Crystal  Case  Functional  Remark  Result
SiO2 on Si(001)  Si atom (bonded to 1 H at 1.51 Å and 3 Si at 2.32 to 2.35 Å; bonded to the added H; 2.2 Å into the Si from the interface) at In on Si's site with added H (charge 0; 3.2 Å into the Si from the interface) in a stack  r²SCAN ΔSCF on HSE06 geometries  atoms' shifts narrowly missed their lab check; one small model of the interface; the frozen core made Si's shifts 12% too large in test molecules  Si 2p core-level shift relative to the same atom in the defect-free structure 0.37 eV
interfacial Ge dangling bond (Si₂Ge back-bonds) at SiO2 on unstrained Si0.25Ge0.75(001)  1.4 Å into the Si0.25Ge0.75 from interface 1, total charge 0, reaction: Ge• + NH3 → Ge-NH2 + H  r²SCAN  one path at one site in one model; the released atom ends up bonded, not free; an end point may not be fully relaxed; the path dips below its start; not checked against measurements  E_a (forward) 1.54 eV